Compound; Symmetry; Theory; min. optical phonon freq. [cm-1]; Wavenumber of the highest vibrational mode at the Brillouin zone center with TO–LO splitting [cm-1]
Ba4PtSe3; #221; r2SCAN+rVV10; 43; 167